Calculated properties

a ZrSe$_{2}$/CuBiP$_{2}$Se$_{6}$ heterostructure (monolayer on polar monolayer) (√3×√3 on 1×1, rotated 30°, polar layer strained to match, dipole switched from pointing away from ZrSe$_{2}$ to pointing toward it) was studied in HSE06 on r²SCAN+rVV10 geometries (remark: not checked against measurements), where its shift in VB offset, ZrSe$_{2}$ VB top minus polar-layer VB top equals -0.258 eV, its Δ[E$_{CBM}$(ZrSe$_{2}$) − E$_{CBM}$(polar layer)] equals -0.259 eV and its change in the interlayer electrostatic potential offset (mean over ZrSe$_{2}$ atoms minus mean over polar-layer atoms) equals 0.273 V.